First-principles data

HfPdIn in P-62m, hexagonal
functional: PBEsol
theoretical energy gap: 0.00 eV

L12 TiPt3 in Pm-3m, cubic, Sn on the Pt site (SnPt), 1 out of 24
functional: r2SCAN
unit-cell edge length a: 3.937 Å
mean dopant–neighbour distance over the 12 closest atoms: 2.832 Å
atomic volume change ΔΩ/Ω0: 1.222 %

B2 VRu in Pm-3m, cubic, (110) slab, 6.3 Å thin film
functional: WC
remark: doubtful: it includes the strain energy of another functional's geometry
surface energy: 2.60 J m-2

In7SnAs5Sb in P1, triclinic, two widely spaced dopants
functional: PBEsol
theoretical E_gap (HOMO-LUMO): 0.000 eV

La8PtAu2 in C2/m, (110) surface, 15.0 Å film
functional: PBEsol
surface energy: 0.93 J m-2

Zr3Nb3Au2 in R32, rhombohedral
functional: HSE06
theoretical energy gap: 0.00 eV

ScRh6P4 in P-6, Ru substituting for Rh (11-fold site), 1 in 18
functional: PET-OMAD-S (machine-learned potential)
remark: doubtful
ΔE_sub: 0.20 eV

Mg2Pt4Pd2B, (101) film, about 9 Å thick ({111} on the underlying cubic axes)
functional: BEEF-vdW
theoretical energy gap: 0.00 eV

ZnIn2S4, ultrathin sheet
functional: HSE12s
theoretical E_gap (HOMO-LUMO): 0.325 eV

Co5Al5Ga in Imm2, orthorhombic
functional: r2SCAN
volume per atom: 12.1 Å^3/atom

LaScNi4 in F-43m, cubic, Ta on the Sc site (TaSc), 1 out of 4
functional: r²SCAN+rVV10
mean density of states in a window of roughly ±0.4 eV centred on EF: 0.757 states/eV per atom

Hf3Zn2In in P4/mmm, tetragonal, (110) slab, 8.5 Å thin film
functional: HSEsol
remark: doubtful: it includes the strain energy of another functional's geometry
surface energy: 1.78 J m-2

Sc2GeS in R-3m, rhombohedral, N on the S site (NS), 1 out of 7
functional: r2SCAN
unit-cell edge length a: 3.713 Å
lattice constant c: 18.90 Å
mean dopant–neighbour distance over the 6 closest atoms: 2.410 Å
atomic volume change ΔΩ/Ω0: -3.536 %

RbCaCl3 in I4/mcm
functional: HSE06
theoretical energy gap: 6.63 eV

Sr3CaSn2O8 in Amm2, orthorhombic
functional: SevenNet-l3i5 (machine-learned potential)
remark: doubtful: the cell and its end members may not have kept one structure
mixing energy relative to Sr2SnO4 and Ca2SnO4 in the I4/mmm structure: 6.024 meV/atom

beta-NiMn
functional: MS2
mean density of states in a window of roughly ±0.4 eV centred on EF: 0.568 states/eV per atom
spin polarization around the Fermi energy: -42.64 %
largest local spin magnetic moment μ_spin: 3.729 μB